Computed values

| formula | space group | case | theory | remark | result |
|---|---|---|---|---|---|
| wurtzite InP | P63mc | -4.5% biaxial strain in the (10-10) plane | Vashishta (force field) | - | strain energy per atom 34.37 meV atom⁻¹; average in-plane stress (σ_xx + σ_yy)/2 (tensile > 0) -4.556 GPa |
| GeHf2O8Pb | Cmmm | - | HSE06 | - | theoretical lowest direct band-gap energy E_dir 2.509 eV |
| AgTiZn2 | Fm-3m | - | r²SCAN | without LO-TO splitting | highest phonon wavenumber at q = 0 (without LO–TO splitting) 242 cm^-1 |
| As4Ga6InSb3 | Cm | - | r²SCAN+D3(BJ)-ATM | - | cell volume per atom 25.7 Å³/atom |
| Ir7Sn | Fm-3m | - | PET-MAD-S 1.6 (machine-learned potential) | - | lowest ω_opt(Γ) (< 0 if imaginary) 80.17 cm^-1 |
| LiO4RbTe | I-4 | - | r²SCAN+D3(BJ)-ATM | - | E_form -1.58 eV/atom |
| Ba2HN2 | C2/c | -1% biaxial strain in the (001) plane | r²SCAN | - | unit-cell edge length a 14.04 Å; b 4.208 Å; unit-cell parameter c 7.149 Å; mass per unit volume 4.909 g/cm3; mean nearest-neighbor separation 2.111 Å; minimum first-shell coordination distance d_min of N 1.278 Å |
| AlGeRu2 | P4/mmm | - | r²SCAN+rVV10 | - | cell volume per atom 13.3 Å³/atom |
| CuTaTi | P4/nmm | - | r²SCAN | - | phonon-limited basal-plane resistivity at 300 K 20.80 micro-ohm cm; c-axis electron-phonon resistivity at 300 K 63.00 micro-ohm cm; EPC constant λ 0.666; electron mean free path at 300 K 3.179 nm |
| Cd3PbTe4 | Cm | - | r²SCAN | - | lowest ω_opt(Γ) (< 0 if imaginary) 19.21 cm^-1 |
| AlPtSr2 | R3m | - | HISS | - | θ_D from elastic constants 115.2 K |
| AlCo4Ti3 | Im-3m | on the lattice of Co4Ti3Fe | PET-OMat-S (machine-learned potential) | without LO-TO splitting | highest phonon wavenumber at q = 0 (without LO–TO splitting) 325 cm^-1 |
| L21 Co2FeIn | - | - | r²SCAN | - | E_form 0.02 eV/atom |
| H4KRb2Tl | Cmmm | - | rev-vdW-DF2 | without LO-TO splitting | highest phonon wavenumber at q = 0 (without LO–TO splitting) 792 cm^-1 |
| RbKF2 | Fm-3m | - | RPA@r²SCAN | - | E_form -2.82 eV/atom |
| Al2As2GaSb | Imm2 | +3.6% biaxial strain in the (010) plane | PET-OMAD-S (machine-learned potential) | - | cell volume per atom 26.0 Å³/atom |